Computed values

Calculations on CsLuI2Cl2 (#13) with r²SCAN+rVV10 yield a magnetic moment per atom of 0.0 Bohr magnetons per atom.

Calculations on WFeC (#62) with r²SCAN yield a theoretical energy gap of 0.0 eV.

With GGA-PBE, we obtain for Zr3V2ZnSb3 (P63/mcm) a theoretical density of 7.73 g/cm³, a formation energy ΔE_cp relative to the most competing phases of 137 meV per atom, a cohesive energy of 4.67 eV/atom and a total DOS at the Fermi energy of 0.85 per eV per atom.

Calculations on K2Ta3I9 (#12) with rev-vdW-DF2 yield a theoretical energy gap of 1.2 eV.

With r²SCAN, we obtain for KTcCuH9 (#38) a formation enthalpy of -0.1 eV/atom.

With r²SCAN, we obtain for ThTa2O7 (#12) a theoretical density of 9.37 g/cm³, a formation energy ΔE_cp relative to the most competing phases of -18 meV per atom and a cohesive energy of 7.61 eV/atom.

Calculations on RbNiWCl6 (#156) with r²SCAN+U+rVV10 yield a magnetic moment per atom of 0.0 Bohr magnetons per atom.

With r²SCAN, we obtain for BaTaNbO6 (P-6c2) a theoretical density of 5.99 g/cm³, a formation energy ΔE_cp relative to the most competing phases of 15 meV per atom and a cohesive energy of 6.91 eV/atom.